First-principles data

1. in-plane diffusion of Cu in the Σ = 7 (321)[-111] symmetric tilt grain boundary of Ir (fcc): r2SCAN (remark: this method missed its lab check) migration energy of the Cu–vacancy pair on Ir sites along [-111] 1.30 eV, migration energy of the Cu–vacancy pair on Ir sites along [1-45] 1.38 eV, Cu interstitial(cy) migration barrier along [-111] 2.55 eV, Cu interstitial(cy) migration barrier along [1-45] 2.91 eV